r²SCAN shifted to the HSE06 gap run on AcO3Tl (P21/m) finished: theoretical onset above band gap = 0.44 eV, onset of direct absorption at 10 per μm = 3.41 eV, direct absorption at 589 nm = 0.00 per μm, efficiency of an ideal solar cell 0.5 μm thick by direct absorption = 5.4 %
r²SCAN+rVV10 run on O7P4S (P-1) finished: electron density of states mass = 2.4 m_e, effective density of conduction states at 300 K = 9.1e+19 per cm³, distance to the next conduction band = 0.15 eV, hole mass = 2.8 m_e, hole density of states mass = 4.6 m_e, effective density of valence states at 300 K = 2.5e+20 per cm³
r²SCAN run on Ca2MgO6Te (P21/c) finished: quadrupole coupling size (Mg) = 0.994 MHz, highest NQR line (Mg) = 0.281 MHz, field gradient Vzz (Te) = -1.01 ×10²¹ V/m², field gradient's asymmetry (Te) = 0.59
r²SCAN run on Li5SiN3 (C2/c) finished: formation energy = -0.79 eV per atom
r²SCAN run on AgPtY2 (Fm-3m) finished: states at the Fermi level = 0.61 per eV per atom
r²SCAN+rVV10 run on BaEuH2I2 (P4mm) finished: electrons per atom (filled shells, Ba 5p) = 6.0, band centre from the valence band top (filled shells, Ba 5p) = -14.04 eV, electrons per atom (filled shells, Eu 5d) = 1.4, electrons per atom (filled shells, Eu 4f) = 7.0, band centre from the valence band top (filled shells, Eu 4f) = -0.06 eV, electrons per atom (filled shells, H 1s) = 1.4
r²SCAN run on Pd7Sc (Fm-3m) finished: states at the Fermi level = 0.89 per eV per atom
r²SCAN run on O18Ta3Y7 (P-1) finished: mean electron effective mass = 1.90 electron masses
r²SCAN run on IrPaPd2 (P4/mmm) finished: interband ε2 (3 eV) = 21, interband ε2 (5 eV) = 13
r²SCAN shifted to the HSE06 gap run on CaMgVO4F (C2/c) finished: refractive index at 589 nm (nearly perpendicular to the bc plane) = 1.87, refractive index at 589 nm (at 10° from c) = 1.87, refractive index at 589 nm (along b) = 1.92
HSE06 run on KSe4Tl2U (P2/m) finished: theoretical band gap = 1.12 eV
HSE06 run on O12P4W (C2/c) finished: theoretical least direct gap = 2.14 eV
r²SCAN run on La2GaAl3 (Fmmm) finished: elastic constant (C44) = 52.7 GPa, elastic constant (C55) = 58.3 GPa, elastic constant (C66) = 52.8 GPa
r²SCAN run on MgTaRuRh (F-43m) finished: elastic constant (C11) = 375 GPa, elastic constant (C12) = 134 GPa, elastic constant (C44) = 107 GPa
r²SCAN run on Mg3Pd4Sr2 (Cmce) finished: interband ε2 (3 eV) = 7.6, interband ε2 (5 eV) = 3.7
r²SCAN run on IrNb4Ru5 (P-1), ruthenium-99 Mössbauer spectra finished: mean isomer shift against Ru metal = -0.01 mm/s